When Cl on C's site next to P on Si's site in 4H-SiC (space group P63mc) (4H polytype, charge -1, spin 1/2, on the hexagonal site of C and the quasi-cubic site of Si, about C1 symmetry) is calculated with DD-PBE0 on HSE06 geometries, the sum of C atomic spin populations is 0.29 electrons, the sum of Cl atomic spin populations is 0.02 electrons, the sum of P atomic spin populations is 0.00 electrons and the sum of Si atomic spin populations is 0.68 electrons.